| formula | space group | method | result |
|---|---|---|---|
| Ba2ZnTeSe5 | Cmc21 | r2SCAN+rVV10 | hole effective mass along c 0.53 mₑ; effective mass of holes in the a direction 1.2 mₑ; mh* (∥ b) 2.4 mₑ |
| tetragonal CeZrMoO₆ | #102 | r2SCAN+U shifted to the HSE06 gap | ordinary-ray index of refraction at a wavelength of 589 nm 2.47; refractive index along the c axis at 589 nm 3.17 |